Calculated properties

compound; symmetry; system; functional; remark; result
hexagonal La2O3; No. 164; carbon replacing lanthanum, most favourable atomic arrangement for each defect charge; DFT-HSE06; "the same atoms are lower as another defect; the supercell may bias an open shell's anisotropy; not checked against measurements"; "transition level above the valence band top at a hydrostatic volume change of -1.5% (+1/-3) 4.108 eV; transition level above the valence band top at a hydrostatic volume change of +1.5% (+1/-3) 4.007 eV; transition level above the valence band top at -2% biaxial strain in the (001) plane (+1/-3) 4.202 eV; transition level above the valence band top at +2% biaxial strain in the (001) plane (+1/-3) 3.828 eV; transition level above the valence band top at -1% strain under uniaxial stress along [100] in the most favourable orientation (+1/-3) 4.033 eV; transition level above the valence band top at +1% strain under uniaxial stress along [100] in the most favourable orientation (+1/-3) 4.019 eV"
oxygen-vacancy–sulfur complex near the interface of an amorphous HfO2 film on amorphous In2O3; -; d_int = 2.0 Å (in a-HfO2, from interface #1); HISS; "one site in one model; a lower structure may be missing; not checked against measurements"; "passivation reaction energy (negative if exothermic) exchanging atoms with orthorhombic S8 (Fermi level at mid-gap of amorphous In2O3) -1.90 eV; passivation reaction energy (negative if exothermic) from H2S, releasing H2 (Fermi level at mid-gap of amorphous In2O3) -1.40 eV"
aqueous Si–Cl bond cleavage in SiCl3-Cl by H2O with the assistance of HF; -; explicit solvation by 3 further H2O, 1 mol dm⁻³ etchant, by an associative mechanism; PBE0-D3(BJ)/SMD//B3LYP-D4; this method missed its lab check; "Gibbs energy barrier at 25 °C (largest rise from the reactants or any minimum reached first) 61.9 kJ/mol; log10 of the Eyring rate per bond in s⁻¹ (25 °C, 1 mol/L of etchant) 2.0"
tetragonal HfSiO4; No. 141; zinc replacing hafnium, dopant-favourable growth limit, (Δμ_Zn, Δμ_Hf) = (-2.3, -9.45) eV with respect to the elements; r²SCAN with HSE06 band edges + a polaron self-interaction correction; not checked against measurements; formation energy with Fermi level at valence band top (charge -1) 6.06 eV
cubic Cu; No. 225; surface step with line direction [1-10] on the (110) plane, no reconstruction, monolayer-high, from the (9 9 -1) vicinal surface with 16.1 Å wide terraces; RPBE on rescaled PBEsol geometries; "rough, as it depends on the slab's thickness; such dipoles came out smaller than the few measured ones"; step dipole moment per period (positive if it lowers the work function) -0.035 D
gaseous BeF; -; name: beryllium monofluoride; ωB97M-V//ωB97X-D3(BJ); -; "Be 2s share of the orbital emptied by vertical ionization 82 %; share of the orbital emptied by vertical ionization that lies outside the free atoms' occupied shells 14 %; root-mean-square radius of the orbital emptied by vertical ionization 1.4 Å"
cubic RhAl; No. 221; Ge_Rh at the (110) APB, 1/2[1-11] translation, with the structure then moved off ideal parallel to the fault plane; RPBE on r²SCAN geometries; not checked against measurements; segregation energy (on the site nearest the fault plane, negative if bound) -1.256 eV
α-quartz SiO2; P3221; B on Si's site next to C on Si's site, charge 0, C1 symmetry, local vibrational mode: the 6th highest of 6, in a phonon gap; DFT-r2SCAN; its lab check passed, but had no case like this; "harmonic wavenumber 915 cm-1; harmonic wavenumber (¹⁰B in place of ¹¹B at the defect's B) 921 cm-1"
InGaZnO4 (amorphous, low density, 5.53 g/cm³); -; "O vacancy holding one H (charge 0; as H on metal; the missing O was bonded to 2 In and 1 Ga; nearest metals In at 1.9 Å, Ga at 2.0 Å, In at 2.2 Å, Zn at 3.9 Å and Zn at 3.9 Å)"; LAK on r²SCAN geometries; "not checked against measurements; a learned potential made the glass; this form is never the stable one in HSE06"; "standard deviation of the whole ESR pattern from In, Ga and H hyperfine splittings 298.9 mT; standard deviation of the whole ESR pattern from In, Ga and H hyperfine splittings (without the nucleus that adds most) 176.4 mT; participation ratio of the spin (as a share of a cell of about 170 atoms) 0.052"
Ge:Hf0.5Zr0.5O2 in the antipolar Pbca phase, 6.25 cation% Ge; -; +3% biaxial strain relative to the polar phase's (001) plane, lowest-energy orientation for this phase, one Hf15Zr15Ge2O64 SQS cell; DFT (LDA); not checked against measurements; energy relative to the monoclinic film 114.9 meV per formula unit
hydrogen-covered silicon (001)-2×1 surface with its in-plane lattice parameter changed by −3.0%; -; neutral As atom on Si's site, 2.22 nm² surface cell; r²SCAN+rVV10; this method missed its lab check; "segregation energy from the ninth atomic layer to the sixth atomic layer (negative if favourable) 0.02 eV; segregation energy from the ninth atomic layer to the top atomic layer, with that site's H gone to the gas as ½ H2 (negative if favourable) -0.83 eV"
adsorbate-free Rh (111) facet; -; "C atom (in C6H14NSi; bonded to H, N and 2 C; one of 2 alike) of reacted SiH3(NiPr2) (split into C6H14NSi (on Rh) and 3 × H (on Rh)), θ = 1.01 nm⁻²"; r²SCAN on r²SCAN+rVV10 geometries; "other products may be lower; the hole is probably overscreened in this small cell; a charge-transfer final state, so the main line may lie higher"; "Bader charge of C (with the core hole, counting its charge) -0.71 e; adsorbate's gain of Bader electrons with the core hole (which overstates the charge transfer) 0.55"
reactant complex (RC) for the ligand-exchange reaction RhCl(CO)2 + Zn(C2H5)2 → Rh(C2H5)(CO)2 + Zn(C2H5)Cl in the gas phase; -; total electron spin 0; ωB97X-D3(BJ); -; "Rh-H Mayer bond order (longer additional bond between the two reactants) 0.16; total Hirshfeld charge on the first reactant's atoms 0.05 e"
gas-phase reaction Al(C2H5)2Br → AlH(C2H5)Br + C2H4; -; -; CCSD(T)//PBE0-D3(BJ); the same calculation in ωB97M-V missed its lab check on main-group barriers; activation enthalpy at 298 K (one step) 141.1 kJ/mol
gas-phase dissociation SiMe3(OH) → SiMe2(OH) + CH3; -; -; CCSD(T)//ωB97X-D3(BJ); not checked against measurements; bond dissociation energy at 0 K 3.98 eV
the gas-phase reaction CH4 → CH3 + H; -; -; ωB97M-V//PBE0-D3(BJ) in PySCF; -; reaction enthalpy at 298 K 439.0 kJ/mol